First-principles data

formula; symmetry; functional; remark; result
BaI2; P-62m; r2SCAN+rVV10; -; computed energy band gap 3.4 eV
CsBiMo2O8; P-3; r²SCAN; without LO-TO splitting; highest phonon wavenumber at q = 0 (without LO–TO splitting) 960 cm⁻¹